Computed values

At the PBEsol level, Cu$_6$GeZn$_5$ in P2/m, No. 10 shows a mean density of states in a window of roughly ±0.4 eV centred on E$_F$ of 0.244 states/eV per atom.
According to HISS+SOC, a W dopant on a Ta site (site 2 of 2) in C$_6$Ta$_3$Ti$_2$V in P$\bar{1}$, No. 2 (on 1 of 6 sublattice sites) has a mean density of states in a window of roughly ±0.4 eV centred on E$_F$ of 0.268 states/eV per atom.
According to PBEsol+D3, CuPb$_2$ in Fm$\bar{3}$m, No. 225 (remark: doubtful) has a mean density of states in a window of roughly ±0.4 eV centred on E$_F$ of 0.593 states/eV per atom.
At the LDA level, Co substituting for Pd in PdNi4AlP in P4/mmm (1 in 4) (remark: doubtful: the average over energy may be far from the value at the Fermi level itself, and can even change the other way) shows a mean density of states in a window of roughly ±0.4 eV centred on E$_F$ of 0.451 states/eV per atom.
At the HSE12s level, W substituting for Ta (site 1 of 2) in Ta4SnC2As in P-6m2 (1 in 16) shows a mean density of states in a window of roughly ±0.4 eV centred on E$_F$ of 0.334 states/eV per atom.
At the r2SCAN+D4 level, Ba4Mg5La in P4/mmm shows a mean density of states in a window of roughly ±0.4 eV centred on E$_F$ of 0.939 states/eV per atom.
At the PBEsol+SOC level, Ag$_2$Al$_2$Co in I4mm, No. 107 shows a mean density of states in a window of roughly ±0.4 eV centred on E$_F$ of 0.523 states/eV per atom, a largest single-site spin moment (m$_{max}$) of 0.553 μB and a magnitude of the largest atomic orbital magnetic moment of 0.025 μB.
At the r2SCAN level, CoMnNiPd in P4$_2$/mmc, No. 131 shows a mean density of states in a window of roughly ±0.4 eV centred on E$_F$ of 0.602 states/eV per atom, a spin polarization around the Fermi energy of -47.56 % and a largest single-site spin moment (m$_{max}$) of 3.710 μB.
At the PBEsol level, Mn substituting for Ni in Ti4NiC2 in Cmcm (1 in 6) shows a mean density of states in a window of roughly ±0.4 eV centred on E$_F$ of 0.600 states/eV per atom.
According to LDA, a Cd dopant on an In site in Ga$_2$In$_2$Mg$_7$ in C2/m, No. 12 (on 1 of 6 sublattice sites) has a mean density of states in a window of roughly ±0.4 eV centred on E$_F$ of 0.352 states/eV per atom.
At the BEEF-vdW level, a Cd dopant on an Ag site (next to 8 Ag and 4 Sn) in Ag$_7$Ga$_2$In$_2$Sn in Cmmm, No. 65 (on 1 of 14 sublattice sites) shows a mean density of states in a window of roughly ±0.4 eV centred on E$_F$ of 0.318 states/eV per atom.
According to r2SCAN+rVV10, N$_5$V$_2$W$_3$ in P$\bar{6}$m2, No. 187 has a mean density of states in a window of roughly ±0.4 eV centred on E$_F$ of 0.383 states/eV per atom.
At the TM level, Ti5Se3S in Cm shows a mean density of states in a window of roughly ±0.4 eV centred on E$_F$ of 0.759 states/eV per atom.
At the r2SCAN+D3(BJ) level, Ba$_3$Sb$_3$Sr$_2$ in P6$_3$/mcm, No. 193 shows a mean density of states in a window of roughly ±0.4 eV centred on E$_F$ of 0.370 states/eV per atom.
According to r2SCAN, an Al dopant on a Ga site in Cu$_7$GaSi$_2$ in I4/mmm, No. 139 (on 1 of 5 sublattice sites) has a mean density of states in a window of roughly ±0.4 eV centred on E$_F$ of 0.294 states/eV per atom.
At the GAM level, CuHf$_2$PtZr$_2$ in Pm, No. 6 shows a mean density of states in a window of roughly ±0.4 eV centred on E$_F$ of 0.729 states/eV per atom.
According to r2SCAN+SOC, a Zn dopant on a Nb site in A15 GeNb$_3$ (on 1 of 24 sublattice sites) has a mean density of states in a window of roughly ±0.4 eV centred on E$_F$ of 0.839 states/eV per atom.
According to r2SCAN, Rb2MoBr5I in I4mm has a mean density of states in a window of roughly ±0.4 eV centred on E$_F$ of 0.311 states/eV per atom, a spin polarization around the Fermi energy of 95.91 % and a largest single-site spin moment (m$_{max}$) of 1.629 μB.
At the r2SCAN level, Al$_3$CaGa$_3$Ir in P4mm, No. 99 shows a mean density of states in a window of roughly ±0.4 eV centred on E$_F$ of 0.321 states/eV per atom.
At the LDA level, an As dopant on a Co site (6-fold site) in Co$_7$Ge$_6$Ti$_4$ in Im$\bar{3}$m, No. 229 (on 1 of 14 sublattice sites) shows a mean density of states in a window of roughly ±0.4 eV centred on E$_F$ of 0.906 states/eV per atom and a largest single-site spin moment (m$_{max}$) of 0.003 μB.
At the TASK level, CuSbSn in P3m1, No. 156 shows a mean density of states in a window of roughly ±0.4 eV centred on E$_F$ of 0.353 states/eV per atom.
According to r2SCAN+SOC, P substituting for Te (site 2 of 3) in Ba2GaTe4 in P21/m (1 in 16) (remark: doubtful: the k-mesh, or the interpolation on it, may be too coarse) has a mean density of states in a window of roughly ±0.4 eV centred on E$_F$ of 0.354 states/eV per atom.
At the PBEsol level, neutral interstitial H in Al$_{12}$NiRu in Amm2, No. 38 (28-atom host supercell) shows a mean density of states in a window of roughly ±0.4 eV centred on E$_F$ of 0.393 states/eV per atom.
At the r2SCAN level, a neutral Al-on-Fe antisite (site 4 of 4) in TaNb2Fe8Al in P3m1 (36-atom cell) shows a mean density of states in a window of roughly ±0.4 eV centred on E$_F$ of 0.763 states/eV per atom, a spin polarization around the Fermi energy of 15.92 %, a total spin magnetic moment of the cell of 45.02 μB and a largest single-site spin moment (m$_{max}$) of 2.479 μB.